Computed values

r2SCAN molecular dynamics gives the recoil ejection of SiBr from the surface of Br/Si(100) at a coverage of 3.4 nm⁻² (substrate initially bare with p(2×2) buckled dimers) (kick along the outward normal to the group SiBr as a whole, which has 3 Si-Si bonds to the surface and whose Si lies 2.08 Å below the highest atom, 1.18 nm² cell at 0 K, one trajectory after a recoil of 17.28 eV) a sphere-integrated magnetic moment on the SiBr fragment after 77.08 fs of 0.24 μ_B, a sphere-integrated magnetic moment on the SiBr fragment after 90.42 fs of 0.27 μ_B and a sphere-integrated magnetic moment on the SiBr fragment after 103.6 fs of 0.29 μ_B.